{"compound": "SnTi3O8", "space_group": "R-3", "method": "MACE-MPA-0 (machine-learned potential)", "remark": "doubtful: the cell and its end members may not have kept one structure", "SnO2–TiO2 mixing energy (Pa-3 endmembers as reference) [meV/atom]": 9.590}